Simulation summary

rev-vdW-DF2//r2SCAN+rVV10 gives the reaction [C6H6N]* + CoCp2 → C5H5* + [C6H6N]Co(C5H5)* (CoCp2 = bis(cyclopentadienyl)cobalt) at a full inhibitor layer of aniline (bound by aniline → C6H6N* + ½ H2; 1.9 per nm²) on bare (0001) face of ruthenium (surface cell area 1.57 nm²) (remark: not checked against measurements) an apparent barrier (transition state vs. separated reactants) of -0.31 eV, an activation energy from the adsorbed state of 0.65 eV and a ΔE, separated reactants → adsorbed products of -0.83 eV.